With rev-vdW-DF2, we obtain for Ru(10-11) with adsorbed CH3NC(CH2)NCH2 a minimum adsorbate–surface C–Ru distance of 2.17 Å, a minimum adsorbate–surface N–Ru distance of 2.05 Å, a r_max(C–N), adsorbate-internal bonds of 1.47 Å and an intramolecular C–C bond length of the adsorbed species of 1.45 Å.